DFT results

MS1 predicts that Ni$_{3}$MnTe$_{2}$Se$_{2}$ (Cmm2) (remark: doubtful: it includes the strain energy of another functional's geometry) has an excess enthalpy over a mechanical mixture of P$\bar{4}$3m MnNi$_{3}$Se$_{4}$ and P$\bar{4}$3m MnNi$_{3}$Te$_{4}$ of 24.08 meV per atom.